DFT results

[r²SCAN] F on O's site in amorphous In-Ga-Zn oxide (In:Ga:Zn = 3:1:1), at an O site originally bonded to In at 2.06 Å, In at 2.06 Å, In at 2.17 Å, Fermi level at the conduction band minimum, against ½F2 and ½O2 (remark: a learned potential made the glass; not checked against measurements; one site in one model; in a larger cell the conduction band may take its electrons): formation energy (charge -1) = -0.29 eV
[r²SCAN] an O vacancy with added NH near the interface of amorphous SiO2 on amorphous InGaZnO4 (model 2), 3.2 Å into the amorphous InGaZnO4 from interface 1 (remark: one site in one model; a nearby site is lower; a lower state of another sort isn't counted; a lower structure may be missing; the passivant doesn't stay bonded at the defect; not checked against measurements): passivation reaction energy (negative if exothermic) exchanging atoms with N2 molecules and H2 molecules (Fermi level at mid-gap of amorphous InGaZnO4) = -0.65 eV, passivation reaction energy (negative if exothermic) from NH3, releasing H2 (Fermi level at mid-gap of amorphous InGaZnO4) = 0.34 eV
[r2SCAN+SOC + Boltzmann transport with a constant mean free path] orthorhombic Ti6Ge5 (titanium germanide) [Ibam], r2SCAN structure, axes c < a < b (remark: the same calculation in r2SCAN missed its lab check; the mean Hall coefficient's sign depends on the scattering that is assumed; so anisotropic that a polycrystal's value can lie far from the mean): ordinary weak-field Hall coefficient at 295 K (negative if electron-like) (field along a) = 1.67 ×10⁻¹⁰ m³/C, ordinary weak-field Hall coefficient at 295 K (negative if electron-like) (field along b) = 0.133 ×10⁻¹⁰ m³/C, ordinary weak-field Hall coefficient at 295 K (negative if electron-like) (field along c) = -3.34 ×10⁻¹⁰ m³/C, ordinary weak-field Hall coefficient at 295 K (negative if electron-like) (averaged over directions) = -0.512 ×10⁻¹⁰ m³/C
[r2SCAN-D4//PBE0-D3(BJ)] the gas-phase reaction InF2(OH) → InF2 + OH (remark: not checked against measurements): bond dissociation enthalpy at 298 K = 319.2 kJ/mol
[RPBE] B2 RuAl [Pm-3m], Fe on Ru's site (remark: not checked against measurements): isotropic principal value of the elastic dipole (positive if it expands the crystal) = -0.5 eV
[LAK on r2SCAN geometries] a-In–Ga–Zn–O with cation ratio In:Ga:Zn = 2:1:1, H atom (of a hydroxyl; nearest O at 1.007 and 1.64 Å; its O has Zn at 2.00 Å (which has 5 O), In at 2.18 Å (6 O), In at 2.25 Å (6 O)) at interstitial H (charge +1; as a hydroxyl; nearest metals Ga at 2.4 Å, In at 2.5 Å, Zn at 2.6 Å, In at 2.6 Å and Zn at 3.0 Å) (remark: such values missed their lab check, which had only other elements; a learned potential made the glass): quadrupole coupling C_Q of ²H = 0.172 MHz, field-gradient asymmetry η = 0.06
[GGA-PBEsol] polar orthorhombic (Pca21) ZrO2 with Al on 9.38% of the cation sites and V on 9.38% of the cation sites, stress-free, one quasi-random Zr26Al3V3O64 cell, single domain, axis 1 the long one and 3 along the polarization as counted from fluorite (remark: not checked against measurements; uncertain, as one strain is very soft; functionals disagree widely): piezoelectric constant d33 = 2.1 pm/V
[RPBE] AlB2-type ScB2 (remark: not checked against measurements): Fermi surface area summed over both spins = 29.9 Å⁻², mean Fermi velocity = 6.24 ×10⁵ m/s, density of states at the Fermi level = 0.323 states/(eV atom)
[ωB97M-V/SMD//B3LYP-D4] rupture of the Si–H bond in SiH3-H on reaction with F⁻ in aqueous medium, 3 further explicit waters, etchant at 1 mol/L, associative path (remark: this method missed its lab check): Gibbs energy of the reactant complex relative to the separated reactants (25 °C) = 27.0 kJ/mol, Gibbs energy of the first transition state relative to the separated reactants (Si-F forms, 25 °C) = 63.4 kJ/mol, Gibbs energy of the intermediate relative to the separated reactants (adduct, 25 °C) = 54.2 kJ/mol, Gibbs energy of the second transition state relative to the separated reactants (Si-H breaks and H transfer, 25 °C) = 108.2 kJ/mol, Gibbs energy of the product complex relative to the separated reactants (25 °C) = -20.9 kJ/mol
[HSE06 on r2SCAN geometries] zinc-blende SiC (3C, F-43m) containing 7.6×10²⁰ As atoms/cm³ in place of 1.56% of the Si atoms, periodic array of neutral dopants, at the undoped r2SCAN lattice, no spin-orbit coupling (remark: this method missed its lab check): Fermi level above the valence band edge = 2.618 eV, optical effective mass of the electrons = 0.334 m_e, unscreened plasma energy = 1.77 eV
[r²SCAN] a-In–Ga–Zn–O with cation ratio In:Ga:Zn = 2:3:1, O atom (bonded to 2 Ga and 2 Zn; 3.46 Å from the defect) at an O vacancy holding one H (charge -1; as H on metal; the missing O was bonded to 1 In, 2 Ga and 1 Zn; nearest metals Zn at 1.5 Å, Ga at 1.8 Å, Ga at 2.1 Å, Zn at 2.6 Å and In at 3.6 Å) (remark: not checked against measurements; a learned potential made the glass; metals trap two of the electrons, and in HSE06 such forms are almost never as stable as charge +1; without the cell's charged background, about 0.2 eV higher per unit of positive charge; with the core hole its sign may differ): initial-state O 1s binding-energy shift (relative to its element's mean in the defect-free film) = -0.01 eV, initial-state O 1s binding-energy shift (relative to the same atom without the defect) = 0.11 eV
[B3LYP-D4/C-PCM with 12 explicit outer waters] aqueous-phase [Te(OH)3(H2O)2]+, square pyramidal, singlet: mean bond length from Te to hydroxide = 1.963 Å, mean bond length from Te to water = 2.564 Å, mean number of hydrogen bonds donated to the outer waters = 6.5, mean number of hydrogen bonds accepted from the outer waters = 3.5